Simulation summary

Formula  Space group  System  Theory  Theoretical HOMO-LUMO gap [eV]
monoclinic barium bismuthate  No. 12  La substitutional on Ba, 1 in 6  HSE06  0.000